Compound  Space group  System  expt.  Method  Remark  Top optical phonon [cm⁻¹]
tetragonal Fe6ZnGe  P4/mmm  (001) biaxial strain, ε = +0.8%  -  GGA-PBEsol  without LO-TO splitting  305
AlB4N5  I-4m2  -2% uniaxial strain along [110]  -  GGA-PBEsol  without LO-TO splitting  1201
tetragonal MgAg2SiSe4  I-42m  -3% axial strain in the [001] direction  -  HSE  without LO-TO splitting  416
monoclinic Hf5Al2  C2/m  pressurized to 6 GPa  -  GGA-PBEsol  without LO-TO splitting  306
monoclinic NiPt2Au9  C2/m  -  -  GGA-PBEsol  without LO-TO splitting  185
monoclinic zirconium trisulfide  P2_1/m  -1% axial strain in the [100] direction  unstrained ZrS3 (P21/m): highest zone-centre phonon = 527 cm⁻¹ (298 K, Ag mode, Raman)  DFT-LDA  without LO-TO splitting  503
rhombohedral MgLu2SiO6  R-3  -  -  GGA-PBEsol  without LO-TO splitting  758
rhombohedral TiAs2S6  R3  (0001) biaxial strain, ε = +0.75%  -  rVV10  without LO-TO splitting  366